Simulation summary

Q: What does DFT-PBEsol give for IrRuNi6Si8 (Pm)?
A: The formation energy is -0.61 eV per atom.

Task: estimate the rVV10 result for zinc silicon nitride (P3m1) (remark: doubtful: it includes the strain energy of another functional's geometry).
Answer: formation energy -0.51 eV per atom

Task: estimate the DFT-PBEsol result for skutterudite BaFe4Sb12.
Answer: formation energy -0.26 eV per atom

Task: estimate the DFT (LDA) result for HfTaMoC3 (C2/c) (remark: doubtful: it includes the strain energy of another functional's geometry).
Answer: formation energy -0.55 eV per atom

Task: estimate the SevenNet-0+D3(BJ) (machine-learned potential) result for Mg2HfSiO6 (R3).
Answer: formation energy -3.02 eV per atom

Task: estimate the SevenNet-l3i5 (machine-learned potential) result for BaSrHf2O6 (Fm-3m).
Answer: formation energy -3.37 eV per atom

Q: What does DFT (LDA) give for Rb2LiBiCl6 (P4/mmm)?
A: The formation energy is -1.67 eV per atom.

Q: What does DFT-PBE give for Cd4SSeTe2 (P3m1)?
A: The formation energy is -0.51 eV per atom.

Q: What does DFT (LDA) give for Ga5P2As2Sb (R3m)?
A: The formation energy is -0.29 eV per atom.

Q: What does DFT-PBE give for Sn3Ge4Si3 (R3m)?
A: The formation energy is 0.13 eV per atom.

Q: What does MACE-MPA-0 (machine-learned potential) give for Cd3Pb5O8 (Imm2) (remark: doubtful: it includes the strain energy of another functional's geometry)?
A: The formation energy is -1.08 eV per atom.

Task: estimate the DFT-PBE result for PtNi3Al4 (R3) (remark: doubtful: it includes the strain energy of another functional's geometry).
Answer: formation energy -0.72 eV per atom

Q: What does DFT-PBEsol give for LiInFe4O8 (F-43m) (remark: not the ground state)?
A: The formation energy is -1.33 eV per atom.

Q: What does DFT-r2SCAN give for MgCd3S2Se2 (P3m1) (remark: doubtful: it includes the strain energy of another functional's geometry)?
A: The formation energy is -0.97 eV per atom.

Task: estimate the DFT-PBE result for stannous sulfide (F-43m).
Answer: formation energy -0.18 eV per atom
Experiment gives SnS (Pnma) a formation enthalpy of -100 kJ/mol (298 K).

Q: What does DFT (LDA) give for TeMoO6 (Pmm2) (remark: doubtful: it includes the strain energy of another functional's geometry)?
A: The formation energy is -1.65 eV per atom.

Q: What does DFT (LDA) give for BaMgCd4Sb4 (P2/m) (remark: doubtful: it includes the strain energy of another functional's geometry)?
A: The formation energy is -0.27 eV per atom.

Task: estimate the vdW-DF2 result for Mn2ZnS3 (C2/c) (remark: not the ground state; doubtful: it includes the strain energy of another functional's geometry).
Answer: formation energy -0.62 eV per atom

Task: estimate the DFT-PBE result for Co4GePt (P-6m2).
Answer: formation energy 0.03 eV per atom

Task: estimate the DFT-PBEsol result for In3As2Sb (I-4m2).
Answer: formation energy -0.13 eV per atom

Task: estimate the SevenNet-l3i5 (machine-learned potential) result for GeSiC2 (P3m1).
Answer: formation energy 0.08 eV per atom

Q: What does DFT-r2SCAN give for BaSrTi2O6 (Pm) (remark: doubtful: it includes the strain energy of another functional's geometry)?
A: The formation energy is -3.43 eV per atom.

Q: What does DFT (LDA) give for hexagonal Ni2In?
A: The formation energy is -0.04 eV per atom.

Q: What does PET-OMAD-S (machine-learned potential) give for YScInN3 (Cmcm)?
A: The formation energy is -1.22 eV per atom.